Simulation summary

Within r²SCAN shifted to the HSE06 gap, Na3PS3 [P213] is found to have a refractive index at long wavelengths of 2.06, an electronic permittivity of 4.24, a refractive index at 589 nm of 2.15, a Abbe number of 15, an onset of direct absorption at 1 per μm of 3.59 eV and a theoretical onset above band gap of 0.15 eV. Within r²SCAN+rVV10 shifted to the HSE06 gap, orthorhombic CuCaK2Br5 [Cmc21] is found to have a refractive index at long wavelengths of 1.77, an electronic permittivity of 3.13, a refractive index at 589 nm of 1.80, a birefringence at long wavelengths of 0.024, a birefringence at 589 nm of 0.030 and a Abbe number of 32. Within r²SCAN+rVV10 shifted to the HSE06 gap, monoclinic ZrSc2Cs2Te6 [C2/m] is found to have a refractive index at long wavelengths of 2.82, an electronic permittivity of 7.97, a refractive index at 589 nm of 3.36, a birefringence at long wavelengths of 0.435, a birefringence at 589 nm of 0.614 and an onset of direct absorption at 1 per μm of 1.58 eV. In experiments on N3H13S2O8 (C2/c), the refractive index is 1.526 (letovicite, single crystal, at 589 nm, single listed index). N3H13S2O8 [C2/c] was studied in r²SCAN+rVV10 shifted to the HSE06 gap, where its refractive index at long wavelengths equals 1.55, its electronic permittivity equals 2.39, its refractive index at 589 nm equals 1.56, its birefringence at long wavelengths equals 0.035, its birefringence at 589 nm equals 0.036 and its Abbe number equals 87. C12H28Cd3N30O2 [C2] was studied in r²SCAN+rVV10 shifted to the HSE06 gap, where its refractive index at long wavelengths equals 1.74, its electronic permittivity equals 3.04, its refractive index at 589 nm equals 1.77, its birefringence at long wavelengths equals 0.132, its birefringence at 589 nm equals 0.139 and its Abbe number equals 38. Within r²SCAN+rVV10 shifted to the HSE06 gap, monoclinic potassium tetraiodoaurate (KAuI4) [P21/c] is found to have a refractive index at long wavelengths of 2.75, an electronic permittivity of 7.54, a refractive index at 589 nm of 3.02, a birefringence at long wavelengths of 0.504, a birefringence at 589 nm of 2.004 and an onset of direct absorption at 1 per μm of 1.18 eV. CaMgCl4 [P2/m] was studied in r²SCAN+rVV10 shifted to the HSE06 gap, where its refractive index at long wavelengths equals 1.69, its electronic permittivity equals 2.85, its refractive index at 589 nm equals 1.71, its birefringence at long wavelengths equals 0.038, its birefringence at 589 nm equals 0.041 and its Abbe number equals 49. Within r²SCAN+rVV10 shifted to the HSE06 gap, monoclinic ULiBr4 [C2/m] is found to have a refractive index at long wavelengths of 1.90, an electronic permittivity of 3.60, a refractive index at 589 nm of 2.03, a birefringence at long wavelengths of 0.077, a birefringence at 589 nm of 0.183 and an onset of direct absorption at 1 per μm of 2.26 eV. monoclinic Bi2In2Cs2O [C2/m] was studied in r²SCAN+rVV10 shifted to the HSE06 gap, where its refractive index at long wavelengths equals 3.11, its electronic permittivity equals 9.66, its refractive index at 589 nm equals 3.86, its birefringence at long wavelengths equals 0.837, its birefringence at 589 nm equals 1.788 and its onset of direct absorption at 1 per μm equals 0.98 eV. orthorhombic TiCs2S3 [Cmcm] was studied in r²SCAN+rVV10 shifted to the HSE06 gap, where its refractive index at long wavelengths equals 2.23, its electronic permittivity equals 4.97, its refractive index at 589 nm equals 2.56, its birefringence at long wavelengths equals 0.250, its birefringence at 589 nm equals 0.789 and its onset of direct absorption at 1 per μm equals 2.23 eV. Within r²SCAN shifted to the HSE06 gap + SOC, RbTl2ZnBr5 [I4/mcm] is found to have a refractive index at long wavelengths of 2.06, an electronic permittivity of 4.25, a refractive index at 589 nm of 2.15, a birefringence at long wavelengths of 0.042, a birefringence at 589 nm of 0.059 and a Abbe number of 15. Within r²SCAN+rVV10 shifted to the HSE06 gap, trigonal Ga2AgCsCl8 [P-3] is found to have a refractive index at long wavelengths of 1.74, an electronic permittivity of 3.04, a refractive index at 589 nm of 1.77, a birefringence at long wavelengths of 0.009, a birefringence at 589 nm of 0.010 and a Abbe number of 42. Within r²SCAN+U+rVV10 shifted to the HSE06 gap, trigonal MoTlNaBr6 [P-31c] is found to have a refractive index at long wavelengths of 2.35, an electronic permittivity of 5.51, a refractive index at 589 nm of 2.22, a birefringence at long wavelengths of 0.133, a birefringence at 589 nm of 0.073 and an onset of direct absorption at 1 per μm of 1.18 eV. Within r²SCAN shifted to the HSE06 gap + SOC, alpha-cesium lead bromide is found to have a refractive index at long wavelengths of 2.21, an electronic permittivity of 4.90, a refractive index at 589 nm of 2.40, an onset of direct absorption at 1 per μm of 0.97 eV, a theoretical onset above band gap of 0.12 eV and an onset of direct absorption at 10 per μm of 2.43 eV. Experimentally, CaAl2O4 (P21/c) has a refractive index of 1.643 (at 589 nm) and a size of the birefringence of 0.02 (single crystal, at 589 nm). Within r²SCAN shifted to the HSE06 gap, monoclinic monocalcium aluminate (CaAl2O4) [P21/m] is found to have a refractive index at long wavelengths of 1.72, an electronic permittivity of 2.95, a refractive index at 589 nm of 1.73, a birefringence at long wavelengths of 0.023, a birefringence at 589 nm of 0.024 and a Abbe number of 69. Within r²SCAN+rVV10 shifted to the HSE06 gap, triclinic C16H16CdN6O8 [P-1] is found to have a refractive index at long wavelengths of 1.77, an electronic permittivity of 3.12, a refractive index at 589 nm of 1.80, a birefringence at long wavelengths of 0.236, a birefringence at 589 nm of 0.260 and a Abbe number of 28.